{"compound": "melt-quenched amorphous Si–Al–O–N (21.8 at.% Si, 14.5 at.% Al, 60.5 at.% O and 3.2 at.% N)", "method": "r²SCAN+rVV10", "remark": "a learned potential made the glass; this method failed its lab check; its conductivities tend to be low", "Allen-Feldman thermal conductivity at 100 K [W/mK]": 0.452, "Allen-Feldman thermal conductivity at 150 K [W/mK]": 0.655, "Allen-Feldman thermal conductivity at 200 K [W/mK]": 0.803, "Allen-Feldman thermal conductivity at 250 K [W/mK]": 0.911, "Allen-Feldman thermal conductivity at 400 K [W/mK]": 1.10, "Allen-Feldman thermal conductivity at 500 K [W/mK]": 1.17}
{"compound": "amorphous Si54Mg26Ti20 oxide", "method": "r²SCAN+rVV10", "remark": "a learned potential made the glass; this method failed its lab check; its conductivities tend to be low", "Allen-Feldman thermal conductivity at 600 K [W/mK]": 1.20}
{"compound": "amorphous Hf54Zr46 oxide", "method": "r²SCAN+rVV10", "remark": "a learned potential made the glass; this method failed its lab check; its conductivities tend to be low", "Allen-Feldman thermal conductivity at 600 K [W/mK]": 1.03}
{"compound": "melt-quenched amorphous Hf–Al–Ta–O (17.3 at.% Hf, 9.8 at.% Al, 6.8 at.% Ta and 66.2 at.% O)", "method": "r²SCAN+rVV10", "remark": "a learned potential made the glass; this method failed its lab check; its conductivities tend to be low", "Allen-Feldman thermal conductivity at 600 K [W/mK]": 0.929}
{"compound": "melt-quenched amorphous Hf–Sr–O (27.3 at.% Hf, 9.1 at.% Sr and 63.6 at.% O)", "method": "r²SCAN+rVV10", "remark": "a learned potential made the glass; this method failed its lab check; its conductivities tend to be low", "Allen-Feldman thermal conductivity at 100 K [W/mK]": 0.396, "Allen-Feldman thermal conductivity at 150 K [W/mK]": 0.529, "Allen-Feldman thermal conductivity at 200 K [W/mK]": 0.627, "Allen-Feldman thermal conductivity at 250 K [W/mK]": 0.698, "Allen-Feldman thermal conductivity at 400 K [W/mK]": 0.809, "Allen-Feldman thermal conductivity at 500 K [W/mK]": 0.843}
{"compound": "melt-quenched amorphous GeTeSe (atomic ratio Ge:Te:Se = 26:34:40)", "method": "r²SCAN+rVV10", "remark": "a learned potential made the glass; this method failed its lab check; its conductivities tend to be low", "Allen-Feldman thermal conductivity at 600 K [W/mK]": 0.134}
{"compound": "melt-quenched amorphous Ti–Ta–Ge–Nb–O (15.2 at.% Ti, 7.9 at.% Ta, 6.3 at.% Ge, 2.2 at.% Nb and 68.4 at.% O)", "method": "r²SCAN+rVV10", "remark": "a learned potential made the glass; this method failed its lab check; its conductivities tend to be low", "Allen-Feldman thermal conductivity at 600 K [W/mK]": 0.997}
{"compound": "amorphous As5Se86Te9", "method": "r²SCAN+rVV10", "remark": "a learned potential made the glass; this method failed its lab check; its conductivities tend to be low", "Allen-Feldman thermal conductivity at 600 K [W/mK]": 0.136}
{"compound": "melt-quenched amorphous Ta–Y–Hf–O (18.7 at.% Ta, 11.9 at.% Y, 1.6 at.% Hf and 67.8 at.% O)", "method": "r²SCAN+rVV10", "remark": "a learned potential made the glass; this method failed its lab check; its conductivities tend to be low", "Allen-Feldman thermal conductivity at 600 K [W/mK]": 0.881}
{"compound": "amorphous C55B40H5 at 2.944 g/cm³", "method": "r²SCAN+rVV10", "remark": "a learned potential made the glass; the glass is under strong stress; this method failed its lab check; its conductivities tend to be low", "Allen-Feldman thermal conductivity at 600 K [W/mK]": 2.96}
{"compound": "melt-quenched amorphous Hf–Zr–Al–Si–O–N (26.6 at.% Hf, 6.6 at.% Zr, 3.9 at.% Al, 2 at.% Si, 30.5 at.% O and 30.5 at.% N)", "method": "r²SCAN+rVV10", "remark": "a learned potential made the glass; this method failed its lab check; its conductivities tend to be low", "Allen-Feldman thermal conductivity at 100 K [W/mK]": 0.386, "Allen-Feldman thermal conductivity at 150 K [W/mK]": 0.531, "Allen-Feldman thermal conductivity at 200 K [W/mK]": 0.646, "Allen-Feldman thermal conductivity at 250 K [W/mK]": 0.732, "Allen-Feldman thermal conductivity at 400 K [W/mK]": 0.876, "Allen-Feldman thermal conductivity at 500 K [W/mK]": 0.922}
{"compound": "amorphous Si69H31 at 1.891 g/cm³", "method": "r²SCAN+rVV10", "remark": "a learned potential made the glass; this method failed its lab check; its conductivities tend to be low", "Allen-Feldman thermal conductivity at 600 K [W/mK]": 0.532}
{"compound": "amorphous Zr88Y12 oxide", "method": "r²SCAN+rVV10", "remark": "a learned potential made the glass; this method failed its lab check; its conductivities tend to be low", "Allen-Feldman thermal conductivity at 600 K [W/mK]": 1.25}
{"compound": "melt-quenched amorphous Si–B–O–N (39.3 at.% Si, 3.4 at.% B, 4.6 at.% O and 52.7 at.% N)", "method": "r²SCAN+rVV10", "remark": "a learned potential made the glass; this method failed its lab check; its conductivities tend to be low", "Allen-Feldman thermal conductivity at 600 K [W/mK]": 1.83}
{"compound": "amorphous Ge45Ga17Se26Te12", "method": "r²SCAN+rVV10", "remark": "a learned potential made the glass; this method failed its lab check; its conductivities tend to be low", "Allen-Feldman thermal conductivity at 600 K [W/mK]": 0.235}
{"compound": "melt-quenched amorphous AsSe (atomic ratio As:Se = 17:83)", "method": "r²SCAN+rVV10", "remark": "a learned potential made the glass; this method failed its lab check; its conductivities tend to be low", "Allen-Feldman thermal conductivity at 100 K [W/mK]": 0.130, "Allen-Feldman thermal conductivity at 150 K [W/mK]": 0.137, "Allen-Feldman thermal conductivity at 200 K [W/mK]": 0.140, "Allen-Feldman thermal conductivity at 250 K [W/mK]": 0.141, "Allen-Feldman thermal conductivity at 400 K [W/mK]": 0.143, "Allen-Feldman thermal conductivity at 500 K [W/mK]": 0.143}
{"compound": "melt-quenched amorphous Hf–Ti–Zr–O (26.3 at.% Hf, 4 at.% Ti, 3 at.% Zr and 66.7 at.% O)", "method": "r²SCAN+rVV10", "remark": "a learned potential made the glass; this method failed its lab check; its conductivities tend to be low", "Allen-Feldman thermal conductivity at 600 K [W/mK]": 1.08}
{"compound": "melt-quenched amorphous Hf–Zr–O (28.3 at.% Hf, 5 at.% Zr and 66.7 at.% O)", "method": "r²SCAN+rVV10", "remark": "a learned potential made the glass; this method failed its lab check; its conductivities tend to be low", "Allen-Feldman thermal conductivity at 600 K [W/mK]": 1.05}
{"compound": "amorphous As29Ag22Ge19Se30", "method": "r²SCAN+rVV10", "remark": "a learned potential made the glass; this method failed its lab check; its conductivities tend to be low", "Allen-Feldman thermal conductivity at 600 K [W/mK]": 0.211}
{"compound": "melt-quenched amorphous Si–Al–Ba–O (21.8 at.% Si, 8.9 at.% Al, 6.3 at.% Ba and 63.1 at.% O)", "method": "r²SCAN+rVV10", "remark": "a learned potential made the glass; this method failed its lab check; its conductivities tend to be low", "Allen-Feldman thermal conductivity at 100 K [W/mK]": 0.381, "Allen-Feldman thermal conductivity at 150 K [W/mK]": 0.524, "Allen-Feldman thermal conductivity at 200 K [W/mK]": 0.625, "Allen-Feldman thermal conductivity at 250 K [W/mK]": 0.697, "Allen-Feldman thermal conductivity at 400 K [W/mK]": 0.826, "Allen-Feldman thermal conductivity at 500 K [W/mK]": 0.872}
{"compound": "amorphous Si60La26Al14 oxide", "method": "r²SCAN+rVV10", "remark": "a learned potential made the glass; this method failed its lab check; its conductivities tend to be low", "Allen-Feldman thermal conductivity at 100 K [W/mK]": 0.374, "Allen-Feldman thermal conductivity at 150 K [W/mK]": 0.505, "Allen-Feldman thermal conductivity at 200 K [W/mK]": 0.597, "Allen-Feldman thermal conductivity at 250 K [W/mK]": 0.664, "Allen-Feldman thermal conductivity at 400 K [W/mK]": 0.783, "Allen-Feldman thermal conductivity at 500 K [W/mK]": 0.825}
{"compound": "amorphous As11Te89", "method": "r²SCAN+rVV10", "remark": "a learned potential made the glass; this method failed its lab check; its conductivities tend to be low", "Allen-Feldman thermal conductivity at 100 K [W/mK]": 0.137, "Allen-Feldman thermal conductivity at 150 K [W/mK]": 0.141, "Allen-Feldman thermal conductivity at 200 K [W/mK]": 0.143, "Allen-Feldman thermal conductivity at 250 K [W/mK]": 0.144, "Allen-Feldman thermal conductivity at 400 K [W/mK]": 0.145, "Allen-Feldman thermal conductivity at 500 K [W/mK]": 0.145}
{"compound": "melt-quenched amorphous Ti–Bi–O (29.1 at.% Ti, 5.1 at.% Bi and 65.8 at.% O)", "method": "r²SCAN+rVV10", "remark": "a learned potential made the glass; this method failed its lab check; its conductivities tend to be low", "Allen-Feldman thermal conductivity at 100 K [W/mK]": 0.465, "Allen-Feldman thermal conductivity at 150 K [W/mK]": 0.694, "Allen-Feldman thermal conductivity at 200 K [W/mK]": 0.862, "Allen-Feldman thermal conductivity at 250 K [W/mK]": 0.982, "Allen-Feldman thermal conductivity at 400 K [W/mK]": 1.18, "Allen-Feldman thermal conductivity at 500 K [W/mK]": 1.24}
{"compound": "melt-quenched amorphous GeAsPSe (atomic ratio Ge:As:P:Se = 11:9:12:68)", "method": "r²SCAN+rVV10", "remark": "a learned potential made the glass; this method failed its lab check; its conductivities tend to be low", "Allen-Feldman thermal conductivity at 100 K [W/mK]": 0.133, "Allen-Feldman thermal conductivity at 150 K [W/mK]": 0.141, "Allen-Feldman thermal conductivity at 200 K [W/mK]": 0.144, "Allen-Feldman thermal conductivity at 250 K [W/mK]": 0.146, "Allen-Feldman thermal conductivity at 400 K [W/mK]": 0.148, "Allen-Feldman thermal conductivity at 500 K [W/mK]": 0.148}